Calculated properties

Compound  Symmetry  Case  Theory  Remark  Result
monoclinic Ga2O3  -  lithium–silicon defect pair (Li_Ga–Si_Ga), charge 0, spin 1/2, on the Ga site with 4 O at a mean 1.84 Å and the Ga site with 4 O at a mean 1.84 Å, about C1 symmetry, nucleus: Si with 4 O at 1.60 to 1.67 Å, part of the defect, 4.64 Å from the atom with the most spin  r²SCAN on HSE06 geometries  -  net spin on the atom (in its Voronoi cell) 0.000 electrons
HfO2  Pca21, #29  nitrogen–strontium defect pair (N_O–Sr_Hf), charge 0, spin 1/2, on the O site with 3 Hf at a mean 2.10 Å, about C1 symmetry, nucleus: Hf with 6 O at 1.99 to 2.25 Å and 1 N at 2.16 Å, 2.16 Å from the atom with the most spin  r²SCAN on HSE06 geometries  the electron may be partly the host's own  net spin on the atom (in its Voronoi cell) -0.010 electrons
cubic diamond (C)  -  substitutional niobium dopant (Nb_C), charge 0, spin 1/2, about D2d symmetry, nucleus: C with 3 C at 1.49 to 1.50 Å and 1 Nb at 1.89 Å, 1.89 Å from the atom with the most spin, mean of 4 alike  r²SCAN on HSE06 geometries  -  net spin on the atom (in its Voronoi cell) 0.023 electrons
antiferrodistortive SrTiO3  -  substitutional manganese on the titanium site (Mn_Ti), charge -2, spin 5/2, about Ci symmetry, nucleus: Mn with 6 O at 2.08 to 2.09 Å, part of the defect and with the most spin  PBEsol on HSE06 geometries  some of the distortion may be the host's own  net spin on the atom (in its Voronoi cell) 4.177 electrons
4H-SiC  -  substitutional magnesium on the silicon site complexed with substitutional vanadium on the silicon site, 4H polytype, charge -2, spin 1/2, on the quasi-cubic site of Si and the quasi-cubic site of Si, about C1 symmetry, nucleus: Si with 4 C at 1.82 to 1.90 Å, 3.05 Å from the atom with the most spin  DD-PBE0 on HSE06 geometries  -  net spin on the atom (in its Voronoi cell) 0.005 electrons
cubic Y2O3  Ia-3  Ge on Y's site next to Ge on Y's site, charge +1, spin 1/2, on the Y site with 6 O at a mean 2.28 Å and the Y site with 6 O at a mean 2.28 Å, about C1 symmetry, nucleus: Y with 6 O at 2.22 to 2.48 Å, 3.69 Å from the atom with the most spin  hybrid DFT (HSE06)  this charge is never the stable one  net spin on the atom (in its Voronoi cell) 0.007 electrons; net s spin on the atom (in its PAW sphere) 0.001 electrons; net p spin on the atom (in its PAW sphere) 0.004 electrons; net d spin on the atom (in its PAW sphere) 0.006 electrons; net f spin on the atom (in its PAW sphere) 0.001 electrons
hexagonal La2O3  P-3m1, #164  germanium–vacancy defect pair (Ge_La–V_O), charge 0, spin 1/2, on the O site with 4 La at a mean 2.39 Å, about Cs symmetry, nucleus: La with 6 O at 2.32 to 2.84 Å, 3.91 Å from the atom with the most spin  PBEsol on HSE06 geometries  this charge is never the stable one  net spin on the atom (in its Voronoi cell) 0.086 electrons
GaAs  -  substitutional cobalt on the gallium site (Co_Ga), charge -1, spin 3/2, about Td symmetry, nucleus: Ga with 4 As at 2.45 to 2.46 Å, 8.01 Å from the atom with the most spin, mean of 12 alike  DD-PBE0 on HSE06 geometries  -  net spin on the atom (in its Voronoi cell) 0.003 electrons
GaN  -  substitutional osmium on the gallium site (Os_Ga), charge +2, spin 1/2, about Cs symmetry, nucleus: Os with 4 N at 1.88 to 1.96 Å, part of the defect and with the most spin  r²SCAN on HSE06 geometries  -  net spin on the atom (in its Voronoi cell) 0.583 electrons
HfZrO4  Pc, #7  lanthanum–tungsten defect pair (La_Zr–W_Hf), polar orthorhombic phase, Hf and Zr in alternate (001) planes, charge 0, spin 1/2, about C1 symmetry, nucleus: W with 7 O at 1.85 to 2.28 Å, part of the defect and with the most spin  hybrid DFT (HSE06)  -  net spin on the atom (in its Voronoi cell) 0.757 electrons; net s spin on the atom (in its PAW sphere) 0.042 electrons; net p spin on the atom (in its PAW sphere) 0.003 electrons; net d spin on the atom (in its PAW sphere) 0.738 electrons
Si2N2O  Cmc21  Al on Si's site next to B on Si's site, charge -1, spin 1/2, about C1 symmetry, nucleus: Si with 1 O at 1.61 Å and 3 N at 1.74 Å, 4.0 Å from the atom with the most spin  hybrid DFT (HSE06)  -  net spin on the atom (in its Voronoi cell) 0.002 electrons; net s spin on the atom (in its PAW sphere) 0.001 electrons; net p spin on the atom (in its PAW sphere) 0.002 electrons; net d spin on the atom (in its PAW sphere) 0.001 electrons
Si  -  indium–chromium defect pair (In_Si–Cr_i), charge 0, spin 5/2, about C3v symmetry, nucleus: Si with 4 Si at 2.35 to 2.36 Å, 4.5 Å from the atom with the most spin, mean of 3 alike  PBEsol on HSE06 geometries  -  net spin on the atom (in its Voronoi cell) 0.011 electrons
beta-Si3N4  -  carbon–silicon defect pair (C_N–Si_N), charge -1, spin 1/2, on the N site with 3 Si at a mean 1.73 Å and the N site with 3 Si at a mean 1.73 Å, about C1 symmetry, nucleus: Si with 3 N at 1.73 to 1.76 Å and 1 Si at 2.11 Å, with the most spin  hybrid DFT (HSE06)  this charge is never the stable one  net spin on the atom (in its Voronoi cell) 0.201 electrons; net s spin on the atom (in its PAW sphere) 0.011 electrons; net p spin on the atom (in its PAW sphere) 0.031 electrons; net d spin on the atom (in its PAW sphere) 0.036 electrons
alpha-quartz SiO2  -  boron–sodium defect pair (B_Si–Na_i), charge -1, spin 1/2, about C1 symmetry, nucleus: Si with 4 O at 1.66 to 1.75 Å, with the most spin  DD-PBE0 on HSE06 geometries  this charge is never the stable one  net spin on the atom (in its Voronoi cell) 0.519 electrons
m-ZrO2  -  magnesium–titanium defect pair (Mg_Zr–Ti_Zr), charge -1, spin 1/2, about C1 symmetry, nucleus: Ti with 7 O at 1.78 to 2.51 Å, part of the defect, 4.22 Å from the atom with the most spin  hybrid DFT (HSE06)  this charge is never the stable one  net spin on the atom (in its Voronoi cell) 0.000 electrons
α-Al2O3  R-3c, #167  substitutional iridium on the aluminum site (Ir_Al), charge +2, spin 1, about C1 symmetry, nucleus: Ir with 6 O at 1.87 to 1.98 Å, part of the defect and with the most spin  r²SCAN on HSE06 geometries  -  net spin on the atom (in its Voronoi cell) 1.133 electrons
rutile SnO2  -  aluminum–gallium defect pair (Al_Sn–Ga_Sn), charge -1, spin 1/2, about Cs symmetry, nucleus: Sn with 6 O at 2.05 to 2.09 Å, 4.79 Å from the atom with the most spin, mean of 2 alike  hybrid DFT (HSE06)  -  net spin on the atom (in its Voronoi cell) 0.000 electrons
AlN  -  yttrium–nitrogen defect pair (Y_Al–N_i), charge +2, spin 1/2, about C1 symmetry, nucleus: Y with 6 N at 2.11 to 3.10 Å, part of the defect, 2.35 Å from the atom with the most spin  r²SCAN on HSE06 geometries  -  net spin on the atom (in its Voronoi cell) 0.009 electrons